| Crystal | Space group | Method | Remark | Formation energy [eV per atom] |
|---|---|---|---|---|
| Sn2Pb9Si | P3m1 | optB86b-vdW | doubtful: it includes the strain energy of another functional's geometry | 0.34 |
| CuAgZnTiS4 | I-4, No. 82 | DFT-LDA | doubtful: it includes the strain energy of another functional's geometry | -0.77 |
| Ru2RhAl3 | Cmmm, No. 65 | BLYP | - | -0.83 |
| AlB3P2Sb2 | Cmm2, No. 35 | r²SCAN+SOC | - | 0.15 |
| In4AlP4Sb | R3m, No. 160 | r2SCAN meta-GGA | - | -0.36 |
| PtGe3S4Se2Te2 | P1, No. 1 | HSE06+D3(BJ) | - | -0.30 |
| Cs3RbTlBr5 | P1, No. 1 | HSE06 hybrid DFT | - | -1.76 |
| Zn5Al2S8 | I-4m2, No. 119 | r2SCAN meta-GGA | - | -1.08 |